According to PBE, BaSrZr2O6 (P4/mmm, tetragonal) ((001) in-plane biaxial strain of +1.5%, no out-of-plane cell relaxation) has an average nearest-neighbor distance ⟨d_NN⟩ of 2.286 Å, a minimum distance from Sr to its nearest neighbors of 2.957 Å and a longest Sr–neighbour distance in the first coordination sphere of 3.018 Å.
At the PBEsol level, Hf2VWMn4 (R-3m, rhombohedral) (at the lattice parameters of Ti2VWMn4) shows an average nearest-neighbor distance ⟨d_NN⟩ of 2.499 Å and an average Hf-site bond length (14 nearest neighbors) of 2.693 Å.
At the PBE+D3(BJ) level, a nanosheet of Sb2SSeI2 (biaxial strain ε_∥ = -3%) shows an average nearest-neighbor distance ⟨d_NN⟩ of 2.757 Å, a distance between the outermost atomic planes of 11.53 Å, a minimum distance from Se to its nearest neighbors of 2.644 Å and a longest Se–neighbour distance in the first coordination sphere of 2.791 Å.
At the PBEsol level, CaScGa8 (C2/m, monoclinic) ([001], [010] shear strain component = +2.25%) shows an average nearest-neighbor distance ⟨d_NN⟩ of 2.614 Å, a minimum distance from Ca to its nearest neighbors of 3.122 Å and a longest Ca–neighbour distance in the first coordination sphere of 3.961 Å.
At the PBEsol level, Ge2Si (C2/m, monoclinic) ((010) in-plane biaxial strain of +1%, no out-of-plane cell relaxation) shows an average nearest-neighbor distance ⟨d_NN⟩ of 2.418 Å, a minimum distance from Si to its nearest neighbors of 2.375 Å and a longest Si–neighbour distance in the first coordination sphere of 2.432 Å.
At the LDA level, In2GaN3 (P-3m1, trigonal) ((10-10) in-plane biaxial strain of +2.25%, no out-of-plane cell relaxation) shows an average nearest-neighbor distance ⟨d_NN⟩ of 2.205 Å, a minimum distance from Ga to its nearest neighbors of 2.108 Å and a longest Ga–neighbour distance in the first coordination sphere of 2.234 Å.
At the PBE level, InGa3N3Sb (Pmm2, orthorhombic) (+1.6% axial strain along [100] at fixed cross-section) shows an average nearest-neighbor distance ⟨d_NN⟩ of 2.145 Å, a minimum distance from Sb to its nearest neighbors of 2.743 Å and a longest Sb–neighbour distance in the first coordination sphere of 3.315 Å.
At the r2SCAN level, MgSiAs2O8 (Amm2) (+2% uniaxial strain along [010], other dimensions held) shows an average nearest-neighbor distance ⟨d_NN⟩ of 1.718 Å, a minimum distance from Si to its nearest neighbors of 1.788 Å and a longest Si–neighbour distance in the first coordination sphere of 1.866 Å.
According to PBEsol, CdZnO2 (P3m1, trigonal) (at the lattice parameters of MgZnO2) has an average nearest-neighbor distance ⟨d_NN⟩ of 1.950 Å and an average Cd-site bond length (4 nearest neighbors) of 2.063 Å.
According to PBE, a nanosheet of cobalt chloride (uniaxially strained by +4% along a shortest lattice vector, transverse dimensions unchanged) has an average nearest-neighbor distance ⟨d_NN⟩ of 2.428 Å, a distance between the outermost atomic planes of 2.592 Å, a minimum distance from Cl to its nearest neighbors of 2.428 Å and a longest Cl–neighbour distance in the first coordination sphere of 2.476 Å.
At the r2SCAN level, zinc indium sulfide (I-4, tetragonal) (at the lattice parameters of ZnGa2S4) shows an average nearest-neighbor distance ⟨d_NN⟩ of 2.326 Å and an average In-site bond length (4 nearest neighbors) of 2.429 Å.
At the PBEsol level, a nanosheet of Hf3VSe8 (biaxial strain ε_∥ = +0.8%) (remark: doubtful) shows an average nearest-neighbor distance ⟨d_NN⟩ of 2.576 Å, a distance between the outermost atomic planes of 3.232 Å, a minimum distance from V to its nearest neighbors of 2.528 Å and a longest V–neighbour distance in the first coordination sphere of 2.528 Å.
According to PBE+D3(BJ), trigonal tellurium ((10-10) in-plane biaxial strain of +1.5%, no out-of-plane cell relaxation) has an average nearest-neighbor distance ⟨d_NN⟩ of 2.915 Å, a minimum distance from Te to its nearest neighbors of 2.915 Å and a longest Te–neighbour distance in the first coordination sphere of 2.919 Å.
At the PBEsol level, Li2VNbSe6 (P4/m, tetragonal) (at the lattice parameters of Li2TaNbSe6) shows an average nearest-neighbor distance ⟨d_NN⟩ of 2.576 Å and an average V-site bond length (6 nearest neighbors) of 2.500 Å.
According to PBEsol, a nanosheet of nickel oxide (in-plane uniaxial ε = -1.2%, ⊥ shortest lattice translation) has an average nearest-neighbor distance ⟨d_NN⟩ of 1.865 Å, a distance between the outermost atomic planes of 0.065 Å, a minimum distance from O to its nearest neighbors of 1.865 Å, a longest O–neighbour distance in the first coordination sphere of 1.897 Å and a transverse in-plane strain ε_trans of 0.555 %.
At the r2SCAN+D3(BJ) level, WMoP2I2 (Pmc21) (-4.5% biaxial strain in the (010) plane, other dimensions held) shows an average nearest-neighbor distance ⟨d_NN⟩ of 2.518 Å, a minimum distance from P to its nearest neighbors of 2.402 Å and a longest P–neighbour distance in the first coordination sphere of 2.814 Å.